First-principles data

WMoS4 (C2/m, No. 12), 2D sheet, 1 ML by DFT (PBE) -> E_vac − E_CBM 4.02 eV
InAlPAs (R3m), (11-20) surface, 8.1 Å film by RPBE -> E_vac − E_CBM 3.82 eV
Zn4S3Te (P3m1), (11-20) surface, 5.9 Å film by DFT (PBEsol) -> E_vac − E_CBM 3.53 eV
zinc blende AlN(1 1 0), 7.7 Å thick film by DFT (PBE) -> E_vac − E_CBM 3.05 eV [measured: AlN (phase not stated): electron affinity 1.9 eV (clean surface, approximate)]
HgZnSSe(11-20) (R3m, No. 160), 4.1 Å thick film by DFT (PBE) -> E_vac − E_CBM 3.95 eV
Sb2SSeTe (R3m), sheet, 2 layers by DFT (LDA) (remark: doubtful) -> E_vac − E_CBM 4.70 eV
AgInS2(11-20) (R-3m, No. 166), 7.6 Å thick film by DFT (LDA) -> E_vac − E_CBM 4.20 eV
WSTe (R3m, No. 160), 2D sheet, 2L by PBE+D3(BJ) (remark: doubtful) -> E_vac − E_CBM 3.01 eV
chernovite (YAsO4), (1 1 0) face, 10.0 Å thick film by DFT (r2SCAN) -> E_vac − E_CBM 3.67 eV
HfPtS2Se2 (Pm, No. 6), 2D sheet, 2L by DFT (LDA) (remark: doubtful) -> E_vac − E_CBM 5.72 eV
BiSbTe3 (R3m), sheet, 3 layers by vdW-DF-cx (remark: doubtful) -> E_vac − E_CBM 4.48 eV
Si3N4, (0001) film, about 7 Å thick, with As for the outermost N by DFT (PBE) -> E_vac − E_CBM 4.06 eV